Computed values

| Formula | Space group | System | Theory | Computed band gap [eV] | measured |
|---|---|---|---|---|---|
| Bi₂Te₃ | Imm2 | - | MS1 | 0.00 | Bi2Te3 (tellurobismuthite, R-3m): band gap = 0.15 eV |
| AgCd₂AlSe₄ | Cm | -3% uniaxial strain along [100] | PBEsol | 0.27 | - |